hybrid DFT (HSE06) gives Cr6GaP (Pm-3) (remark: without LO-TO splitting) a top optical phonon of 376 cm⁻¹.

DFT (PBEsol) predicts that Mn3SnN (Cmcm) (remark: without LO-TO splitting) has a top optical phonon of 556 cm⁻¹.